| Formula | Case | Theory | Remark | Energy of the most stable bound configuration located relative to reactants at infinite separation [eV] | ΔE_rxn from the most strongly bound state found to the separated products [eV] |
|---|---|---|---|---|---|
| amorphous HfF4 | ligand transfer F* + BBr3 → Br* + BFBr2, which hands Br to a top Hf atom (originally bonded to 6 F), 1.39 nm² cell | rev-vdW-DF2//r²SCAN+rVV10 | not checked against measurements; one site of one small amorphous model | -0.76 | 0.32 |